First-principles data

Q: What does ωB97X-D3(BJ) give for the gas-phase oxygen transfer Ir(hfac)(CO)2 + N2O → IrO(hfac)(CO)2 + N2 (hfac: hexafluoroacetylacetonate)?
A: The Hirshfeld partial charge on the Ir atom of the first reactant is 0.10 e, the length of the reacting N–O bond in the second reactant is 1.18 Å, the Mayer bond order of the reacting N-O bond in the second reactant is 1.74 and the Hirshfeld atomic charge of N at the reaction center in reactant 2 is 0.22 e.